First-principles data

SiO₂/Al₀.₂₅Ga₀.₇₅N stack with interfaces on the polar Al₀.₂₅Ga₀.₇₅N faces, N atom (bonded to 2 Al at 1.80 Å and 1 Ga at 1.85 Å; 0.0 Å from the defect's centre; 1.1 Å into the Al0.25Ga0.75N from the interface at the N face (000-1) of Al0.25Ga0.75N) at an N dangling bond (backed by two Al and one Ga) (charge -1; 1.1 Å into the Al0.25Ga0.75N from the interface at the N face (000-1) of Al0.25Ga0.75N) in a stack | HSE06 (remark: one small model of the interface) | IAO atomic charge of nitrogen in the electronic ground state -1.06 e
pseudomorphic Al₀.₂₅Ga₀.₇₅N/GaN(0001), N atom (bonded to 4 Ga at 1.91 to 1.99 Å; 2.3 Å from the defect's centre; 3.6 Å into the GaN from the interface at the N face (000-1) of GaN) at interstitial H (charge -1; 2.3 Å into the GaN from the interface at the N face (000-1) of GaN) in a stack | HSE06 (remark: one small model of the interface; the alloy is an ordered stand-in) | IAO atomic charge of nitrogen in the electronic ground state -0.85 e